Crystal; System; Functional; Remark; ¹⁷O quadrupolar coupling constant C_Q [MHz]
non-crystalline InGaZnO4 formed by cooling at 270 kelvin per picosecond; O atom (bonded to 1 In and 2 Ga at 1.93 to 2.18 Å), defect-free, quenched sample 1; HSE06 on r²SCAN geometries; "such values missed their lab check; a learned potential made the glass"; 4.50